DFT results

crystal & system & functional & remark & result \\
\hline
single gas-phase pair of neutral Li and W atoms & lowest state found, positive when the dipole vector (− to +) points toward W & scalar-relativistic r²SCAN & - & permanent dipole moment (PDM) at R = 1.5 Å -1.26 D; permanent dipole moment (PDM) at R = 1.6 Å -2.25 D; permanent dipole moment (PDM) at R = 1.8 Å -2.95 D; permanent dipole moment (PDM) at R = 2 Å -3.39 D; permanent dipole moment (PDM) at R = 2.2 Å -3.62 D \\
gaseous RuH(acac)2(NH2)(CO) & acac: acetylacetonate & ωB97X-D3(BJ) & a species has a lower, rearranged form & electric dipole magnitude 0.77 D \\
single gas-phase pair of neutral Fe and Zr atoms & lowest state found, positive when the dipole vector (− to +) points toward Zr & scalar-relativistic r²SCAN & - & permanent dipole moment (PDM) at R = 0.25 Å 6.47 D; permanent dipole moment (PDM) at R = 0.3 Å 4.05 D; permanent dipole moment (PDM) at R = 0.35 Å 3.60 D; permanent dipole moment (PDM) at R = 0.4 Å 2.40 D; permanent dipole moment (PDM) at R = 0.45 Å 0.92 D; permanent dipole moment (PDM) at R = 0.5 Å 0.03 D \\
gaseous SiMeF & name: fluoro(methyl)silicon & ωB97M-V without VV10//ωB97X-D3(BJ) & - & permanent dipole moment (PDM) 1.55 D \\
single gas-phase pair of neutral S and Ru atoms & lowest state found, positive when the dipole vector (− to +) points toward Ru & scalar-relativistic r²SCAN & - & permanent dipole moment (PDM) at R = 0.25 Å -0.56 D; permanent dipole moment (PDM) at R = 0.3 Å -0.97 D; permanent dipole moment (PDM) at R = 0.35 Å -2.16 D; permanent dipole moment (PDM) at R = 0.4 Å -2.20 D; permanent dipole moment (PDM) at R = 0.45 Å -2.14 D; permanent dipole moment (PDM) at R = 0.5 Å -0.01 D \\
gaseous Hf(C8H14NO2)2(OiPr)2 (C8H14NO2 has SMILES CCN(CC)C(=O)C=C(C)[O-]) & from the crystal with space group P21/c, 4 formula units per primitive cell, hypothetical packing copied from the Zr analogue & rev-vdW-DF2 & - & magnitude of the molecular dipole 8.59 D; average hafnium–oxygen bond length 2.076 angstrom \\
gaseous PtOBr & name: bromooxoplatinum & ωB97M-V without VV10//ωB97X-D3(BJ) & a ground state's spin is unsure; spin-contaminated & permanent dipole moment (PDM) 1.10 D \\
gaseous Pt(CO)3(NH3) & name: amminetricarbonylplatinum & ωB97M-V without VV10//ωB97X-D3(BJ) & - & permanent dipole moment (PDM) 4.55 D \\
gaseous MoCl5(OSiMe3) & - & PBE0-D3(BJ) & - & dipole moment of the molecule, μ 5.61 D; energy of the highest-lying occupied molecular orbital -8.52 eV; calculated ε$_{LUMO}$ − ε$_{HOMO}$ 3.23 eV; zero-point vibrational energy (ZPVE) 320.9 kJ mol⁻¹; standard molar entropy S°_m(298 K) 583 J/(mol K); harmonic frequency of the strongest IR band 850 cm⁻¹ \\
gaseous AlMe2(OiPr) & name: isopropoxodimethylaluminium (DMAI) & ωB97M-V without VV10//ωB97X-D3(BJ) & - & permanent dipole moment (PDM) 0.92 D \\
gaseous Ti(NMe2) & name: (dimethylamido)titanium & ωB97M-V without VV10//ωB97X-D3(BJ) & a ground state's spin is unsure & permanent dipole moment (PDM) 0.37 D \\
gaseous Ir(guan)3 & guan: N,N'-diisopropyl-2-dimethylamidoguanidinato & PBE0-D3(BJ) & - & dipole moment of the molecule, μ 0.16 D; energy of the highest-lying occupied molecular orbital -4.46 eV; calculated ε$_{LUMO}$ − ε$_{HOMO}$ 4.23 eV; zero-point vibrational energy (ZPVE) 2294.1 kJ mol⁻¹; standard molar entropy S°_m(298 K) 1065 J/(mol K); harmonic frequency of the strongest IR band 1576 cm⁻¹ \\